First-principles data

r2SCAN meta-GGA predicts that an O atom (bonded to 1 In and 2 Ga; 3.36 Å from the defect) at interstitial H (charge -1; as H on metal; nearest metals In at 1.7 Å, In at 3.0 Å, Ga at 3.1 Å, Ga at 3.3 Å and Ga at 3.6 Å) in a-InGaZnO (In:Ga:Zn = 2:3:1) (remark: such values missed their lab check; a learned potential made the glass; usually not the lowest form at this charge) has an oxygen-17 quadrupolar coupling C_Q of 4.50 MHz and an asymmetry parameter of the nuclear quadrupole interaction of 0.77. binary-encounter-Bethe (BEB) theory on G0W0 levels//ωB97X-D3(BJ) gives gaseous TaO(OH)(OtBu)2 (name: bis(tert-butoxo)(hydroxo)oxotantalum) (remark: not checked against measurements) a total electron-impact ionization cross section at 12 eV of 0.563 Å², a total electron-impact ionization cross section at 15 eV of 3.64 Å², a total electron-impact ionization cross section at 20 eV of 11.2 Å², a total electron-impact ionization cross section at 30 eV of 22.3 Å², a total electron-impact ionization cross section at 50 eV of 31.9 Å² and a total electron-impact ionization cross section at 70 eV of 34.4 Å². rev-vdW-DF2 on r2SCAN+rVV10 geometries predicts that the reaction Si-O + H2 → Si-H + H-O of one molecule with one Si-O bond in amorphous La2Si2O7 (mean over 3 typical bonds) (remark: barely checked against measurements; a learned potential made the glass; probably about 0.2 eV too low, to judge by coupled cluster on molecules; the search is unsure in glasses with a metal; at some sites the attacked bond doesn't fully break; includes the molecule's move from another atom, where it may react more easily) has an E_act with respect to the molecule's most favorable state next to the bond of 1.96 eV. DFT (PBEsol) predicts that the band of the bend of NH bonded to C and two Mo (mixed with the bend of CH bonded to two C and Mo; the 3rd highest in wavenumber of 3 such; one mode per cell) at the reacting site after the step aniline → NHPh* + H* (aniline dissociates at a bond to H) on Mo(110) with no preadsorbed species (in-plane cell area of 1.1 nm²) (remark: such values missed their lab check in r2SCAN+rVV10; the product may have lower forms) has a harmonic vibrational wavenumber ν̃ of 704 cm^-1. r2SCAN+rVV10 gives the etch step (*Ge)2(*GeH)Ge(SH) + HF(g) + H2O(g) → (*Ge)2(*GeH)GeF + H2O(g) + H2S(g) (HF replacing SH, with H2O as the proton's relay) on Ge(100)-(2×1) with one SH and one H on each dimer, all SH on the same side of the dimer row (one Ge atom whose starting neighbours are S at 2.26, Ge at 2.45, Ge at 2.46 and Ge at 2.50 Å, A = 1.28 nm²) a zero-point energy correction to the activation barrier, relative to the adsorbed state of -0.10 eV, a zero-point energy correction to the transition-state energy, relative to the separated reactants of 0.07 eV, a zero-point-energy correction to the reactant co-adsorption energy before reaction of 0.17 eV and a difference in zero-point vibrational energy between the separated products and the separated reactants of -0.05 eV. PBEsol on r2SCAN geometries predicts that interstitial Rh (Rh_i) diffusion in Ta (space group Im-3m) (remark: not checked against measurements) has a solution energy at the highest saddle point, relative to bulk Rh of 3.15 eV. PBE0-D3(BJ)//ωB97X-D3(BJ) predicts that SiBr4 + PH3 → PH2SiBr3 + HBr (gas-phase protonolysis) (remark: the same calculation in ωB97M-V missed its lab check on activation energies) has a H(TS) − H(separated reactants) at 298 K on the singlet (S = 0) surface of 122.8 kJ mol⁻¹. G0W0@ωB97X-D3(BJ)//ωB97X-D3(BJ) predicts that gaseous AlH2(NHtBu) (name: (tert-butylamido)dihydridoaluminium) (remark: not checked against measurements) has an ionisation energy of occupied level 2, counted from the highest, degenerate levels grouped of 11.1 eV, an ionisation energy of occupied level 3, counted from the highest, degenerate levels grouped of 11.5 eV, an ionisation energy of occupied level 4, counted from the highest, degenerate levels grouped of 12.3 eV, an ionisation energy of occupied level 5, counted from the highest, degenerate levels grouped of 13.2 eV, an ionisation energy of occupied level 6, counted from the highest, degenerate levels grouped of 13.3 eV and an ionisation energy of occupied level 7, counted from the highest, degenerate levels grouped of 13.6 eV. HSE06+D3(BJ)//r2SCAN+rVV10 predicts that Ta_2 cluster supported on a MoTe2 monolayer (unreacted on the surface) (remark: the same calculation in r2SCAN+rVV10 missed its lab check; the heaped form may be barely stable, or a saddle) has an energy difference between heaped or upright and flat-lying structures (former minus latter) of 1.44 eV. HSE06 + transition-state theory with r2SCAN prefactors gives an O vacancy in amorphous In-Ga-Zn oxide (In:Ga:Zn = 5:1:6) (162-atom sample no. 3) (remark: a learned potential made the glass; not checked against measurements; corrected for the glass's own relaxation) a lg(D0 / cm² s⁻¹), charge state +2, Arrhenius fit over 100–400 °C of -2.3. PBEsol on r2SCAN geometries gives Rh migration by the vacancy mechanism in TiC (space group Fm-3m) (on Ti's site, paired with a vacancy of Ti) (remark: the same calculation in r2SCAN missed its lab check; an upper bound; a lower path may be missing) an Ea for diffusion at constant cv of 4.63 eV. r2SCAN+rVV10 gives the reaction Al* + F* + Hacnac(g) → Al(acnac)* + HF(g) (acnac = 4-iminopent-2-en-2-olate) at a top Al atom (originally bonded to 6 F) on α-AlF3(01-12) at its sixfold site (1.92 nm² cell) (remark: not checked against measurements) an energy change on ligand uptake of -1.03 eV. r2SCAN-D4//ωB97X-D3(BJ) gives the gas-phase dissociative electron attachment e⁻ + VEt4 → VEt3 + C2H5⁻ (remark: not checked against measurements) a thermochemical threshold Eth(0 K) of 2.41 eV. HSE06 hybrid DFT predicts that oxygen vacancy near the GeO2/Ge(001) interface (0.4 angstroms inside the GeO2 (amorphous) from interface 1) (remark: one site in one model; one charge is only metastable; this method missed its lab check) has a +2/+1 CTL with respect to the VBM of Ge of -0.17 eV, a +2/0 CTL with respect to the VBM of Ge of -0.30 eV, a +1/0 CTL with respect to the VBM of Ge of -0.42 eV, a 0/-1 CTL with respect to the VBM of Ge of 1.01 eV and a 0/-2 CTL with respect to the VBM of Ge of 0.78 eV. HSE06 ΔSCF gives an O atom (bonded to 3 Zr at 2.06 to 2.35 Å; 2.5 Å from the defect's centre; 3.8 Å into the amorphous Hf0.5Zr0.5O2 from the SiO2/Hf0.5Zr0.5O2 interface nearest the channel's lower face) at an O vacancy (charge +2; 2.8 Å into the amorphous Hf0.5Zr0.5O2 from the SiO2/Hf0.5Zr0.5O2 interface nearest the channel's lower face) in a stack of film of Hf0.5Zr0.5O2 on SiO2-covered Si(001) (remark: atoms' shifts narrowly missed their lab check; one small model of the interface; atoms move off their sites; the defect has rebonded away from its first site; a final state kept from drawing electrons into an empty level) an O 1s chemical shift relative to the same atom in the absence of the defect of 0.31 eV. LDA on PBEsol geometries gives a-Ni36Al54N10 (melted and then quenched) (remark: a learned potential made the glass) a density of states at the Fermi energy N(EF) of 0.32 states/(eV atom).